Calculated properties

formula & symmetry & case & theory & remark & result \\
\hline
NiTi & Pnma & (010) surface, 6.1 Å film & r2SCAN meta-GGA & - & surface energy per unit area 2.41 J m-2 \\
Cd$_{7}$ZnS$_{2}$Se$_{4}$Te$_{2}$ & Imm2 & - & DFT (PBEsol) & - & Cd$_{4}$SSe$_{2}$Te–Zn$_{4}$SSe$_{2}$Te mixing energy (Amm2 endmembers as reference) 20.32 meV per atom \\
Ag4Cu & P4/mmm & (110) surface, 6.1 Å film & SevenNet-0 (machine-learned potential) & - & surface energy per unit area 0.91 J m-2 \\
RuMgO$_{4}$ & I4$_{1}$/a & - & r2SCAN meta-GGA & - & calculated density 4.952 g cm⁻³; mean nearest-neighbor separation 1.858 Å; cell parameter a 4.881 Å; length of lattice vector c 10.66 Å; average distance between Mg and its 8 nearest neighbours 2.225 Å \\
Mg3Cd3S2Se4 & Cm & neutral S-on-Se antisite (site 2 of 4), 36-atom cell, from the pure elements & DFT-LDA & doubtful: it includes the strain energy of another functional's geometry & formation energy E$_{f}$ -0.32 eV \\
GaInSSe & C2/m & As$_{\mathrm{S}}$, 1 out of 6 & GAM & doubtful & net spin magnetic moment per cell 0.333 Bohr magnetons; largest single-site spin moment (m$_{max}$) 0.084 Bohr magnetons \\
LiMgN & F-43m & (110) surface, 5.3 Å film & sX-LDA & - & ionisation energy 4.49 eV \\
SnNb$_{4}$C$_{2}$S (11$\bar{2}$0) & P$\bar{6}$m2 & thickness t = 6.5 Å & r2SCAN meta-GGA & - & surface energy per unit area 2.09 J m-2 \\
Zn$_{3}$Sr$_{4}$Ge & Pmm2 & Zn$_{\mathrm{i}}^{×}$, 32-atom host supercell, chemical potentials taken from the elemental phases & r²SCAN+D3(BJ)-ATM & - & formation energy E$_{f}$ 0.54 eV \\
LaCaSrBaTe$_{4}$ & P2/m & - & r2SCAN meta-GGA & - & polycrystalline transverse sound velocity 2.113 km/s; θ$_{D}$^el 210.5 K \\
IrTaO$_{4}$ (001) & C2/m & thickness t = 12.7 Å & PET-OMat-S+D3(BJ) (machine-learned potential) & - & surface energy per unit area 1.41 J m-2 \\
SnPd$_{4}$Y$_{2}$ (10$\bar{1}$1) & R$\bar{3}$m & thickness t = 11.6 Å & PET-OMat-S (machine-learned potential) & - & surface energy per unit area 1.12 J m-2 \\
ZnZr$_{2}$O & Cmcm & - & r2SCAN meta-GGA & - & volume 15.4 Å^3/atom \\
WPtNi2 & I-4m2 & - & vdW-DF-C09 & doubtful: it includes the strain energy of another functional's geometry & formation energy -0.22 eV per atom \\
Al$_{4}$SrBaS$_{4}$Se$_{4}$ & C222 & - & DFT (PBEsol) & - & formation energy -1.37 eV per atom \\
PdNb2Te6 & - & Ir substituting for Nb in a sheet, 1 in 6 & DFT (PBEsol) & - & average DOS within approximately ±0.4 eV of the Fermi level 0.369 states/eV per atom \\
CaSrNI (11$\bar{2}$0) & R$\bar{3}$m & thickness t = 9.6 Å & PET-OMat-S+D3(BJ) (machine-learned potential) & - & surface energy per unit area 0.74 J m-2 \\
CoFeSi & P$\bar{6}$2m & - & PET-OMat-S (machine-learned potential) & - & formation energy -0.37 eV per atom \\
WNbTa$_{2}$S$_{8}$ & P3m1 & Se$_{\mathrm{S}}$ (site 4 of 8), 1 out of 32 & r²SCAN+rVV10 & - & cell parameter a 3.294 Å; length of lattice vector c 24.76 Å; average of the 3 shortest interatomic distances from the doping site 2.601 Å; ΔV$_{atom}$/V$_{atom}$ 0.562 % \\
FeCo3Ni3 & P63/m & (0001) surface, 10.0 Å film & DFT (PBEsol) & - & net magnetic moment μ 1.39 μ_B/atom \\
Sn$_{13}$Co$_{2}$ & P$\bar{1}$ & Ge$_{\mathrm{Sn}}$ (site 1 of 7), 1 out of 26 & DFT (PBEsol) & - & substitution energy E$_{sub}$ 0.03 eV \\
Ga$_{4}$Ni$_{4}$RuFe$_{3}$Mn$_{4}$ & P$\bar{4}$3m & - & DFT (PBEsol) & - & calculated density 8.918 g cm⁻³; mean nearest-neighbor separation 2.450 Å; cell parameter a 5.714 Å; average distance between Ru and its 8 nearest neighbours 2.519 Å; average distance between Fe and its 8 nearest neighbours 2.460 Å \\
Zn$_{4}$Pd$_{2}$Pt$_{3}$ (11$\bar{2}$0) & P$\bar{3}$m1 & thickness t = 4.3 Å & r²SCAN+D3(BJ)-ATM & - & workfunction 4.90 eV \\
Zr$_{3}$N$_{2}$ (11$\bar{2}$0) & R3m & thickness t = 4.8 Å & HISS & - & calculated band gap E$_{g}$ 0.00 eV \\